Computed values

We ran hybrid DFT (HSE06) on Ga2Al5As2Sb5 in R3m, rhombohedral and found that its softest optical mode frequency at q = 0 (negative if unstable) is 31.49 cm^-1.
We ran DFT-PBEsol on TiPtAg in P4/nmm, tetragonal and found that its elastic stiffness coefficient c33 is 263.6 GPa, its elastic stiffness coefficient c44 is 72.79 GPa and its isotropic Poisson ratio (VRH) is 0.366.
We ran hybrid DFT (HSE06) on Mg4IrPdIn2 in P-6m2, hexagonal (on the lattice of Mg4IrNiIn2) and found that its computed energy gap is 0.0 eV.
We ran EV93 on In4GaPAs4 in R3m, rhombohedral (+4.5% biaxial strain in the (0001) plane, other dimensions held) (remark: doubtful: the gap is so narrow that the bands may be crossed or inverted) and found that its computed direct band gap is 0.168 eV.
When ordered SnSe1.5Te0.5 in P3m1, trigonal is calculated with rVV10, the bulk modulus B is 31 GPa.
We ran DFT-PBEsol on Ga3AlAs3N in Pmm2, orthorhombic (on the lattice of Ga3AlP3N) (remark: without LO-TO splitting) and found that its maximum zone-center phonon frequency (no LO-TO splitting) is 549 cm^-1.
When Mg3Sc2Ru in P4/mmm, tetragonal is calculated with DFT-PBEsol, the softest optical mode frequency at q = 0 (negative if unstable) is 97.14 cm^-1.
We ran DFT (r2SCAN) on zinc-blende CdS in F-43m (-1% uniaxial strain along [110]) and found that its strain energy is 0.471 meV per atom and its σ_uniaxial (tensile > 0) is -0.490 GPa.